Task: estimate the HSE06 + SOC result for the GaSb0.3125P0.6875/Al0.875In0.125P heterojunction, strained to GaAs (001).
Answer: electron barrier from the first layer into the second -0.512 eV, hole barrier from the first layer into the second 1.00 eV, theoretical first layer's gap 1.46 eV and theoretical second layer's gap 1.95 eV

Task: estimate the HSE06 + SOC result for the Si0.75Ge0.1875Sn0.0625/Ge0.5Si0.5 heterojunction, strained to Ge0.5Si0.5 (001).
Answer: electron barrier from the first layer into the second 0.157 eV, hole barrier from the first layer into the second -0.110 eV, theoretical first layer's gap 0.921 eV and theoretical second layer's gap 0.968 eV

Task: estimate the HSE06 + SOC result for the Ge0.75Si0.25/Ge0.21875Si0.78125 heterojunction, strained to Si0.5625Ge0.4375 (001).
Answer: electron barrier from the first layer into the second -0.365 eV, hole barrier from the first layer into the second 0.459 eV, theoretical first layer's gap 0.817 eV and theoretical second layer's gap 0.911 eV

Q: What does HSE06 + SOC give for the InP0.9375As0.0625/InP0.6875As0.3125 heterojunction, strained to InP (001)?
A: The electron barrier from the first layer into the second is -0.119 eV, the hole barrier from the first layer into the second is -0.170 eV, the theoretical first layer's gap is 1.31 eV and the theoretical second layer's gap is 1.02 eV.

Task: estimate the HSE06 + SOC result for the Ga0.3125In0.6875As/In0.375Al0.625As0.8125Sb0.1875 heterojunction, strained to In0.5Al0.5As (001).
Answer: electron barrier from the first layer into the second 0.805 eV, hole barrier from the first layer into the second 0.121 eV, theoretical first layer's gap 0.479 eV and theoretical second layer's gap 1.41 eV

Task: estimate the HSE06 + SOC result for Ge/In0.3125Al0.6875As0.75P0.25 on Ge(110) (remark: this method failed a lab check: barrier for electrons).
Answer: electron barrier from the first layer into the second 0.0578 eV

Q: What does HSE06 + SOC give for In0.0625Al0.1875Ga0.75P/Al0.125Ga0.875P0.75Sb0.25 on GaAs(001)?
A: The electron barrier from the first layer into the second is 0.188 eV, the hole barrier from the first layer into the second is -0.444 eV, the theoretical first layer's gap is 1.75 eV and the theoretical second layer's gap is 1.50 eV.

Q: What does HSE06 + SOC give for the AlP/AlAs heterojunction, strained to AlP (001)?
A: The electron barrier from the first layer into the second is 0.125 eV, the hole barrier from the first layer into the second is -0.709 eV, the theoretical first layer's gap is 2.25 eV and the theoretical second layer's gap is 1.67 eV.

Q: What does HSE06 + SOC give for the In0.9375Al0.0625As0.875Sb0.125/In0.8125Al0.1875As0.4375Sb0.5625 heterojunction, strained to GaSb (001)?
A: The electron barrier from the first layer into the second is 0.451 eV, the hole barrier from the first layer into the second is -0.312 eV, the theoretical first layer's gap is 0.250 eV and the theoretical second layer's gap is 0.389 eV.

Q: What does HSE06 + SOC give for the Ga0.1875Al0.8125As/In0.4375Al0.25Ga0.3125P heterojunction, strained to GaAs (001)?
A: The electron barrier from the first layer into the second is 0.0326 eV, the hole barrier from the first layer into the second is 0.169 eV, the theoretical first layer's gap is 1.97 eV and the theoretical second layer's gap is 2.17 eV.

Task: estimate the HSE06 + SOC result for InP/In0.8125Ga0.1875P0.8125Sb0.1875 on In0.8125Ga0.1875P0.8125Sb0.1875(110).
Answer: electron barrier from the first layer into the second 0.0114 eV, hole barrier from the first layer into the second -0.352 eV, theoretical first layer's gap 1.30 eV and theoretical second layer's gap 0.960 eV

Task: estimate the HSE06 + SOC result for the Ga0.1875In0.8125As/In0.75Al0.25As0.75Sb0.25 heterojunction, strained to InAs (001).
Answer: electron barrier from the first layer into the second 0.353 eV, hole barrier from the first layer into the second -0.0618 eV, theoretical first layer's gap 0.262 eV and theoretical second layer's gap 0.554 eV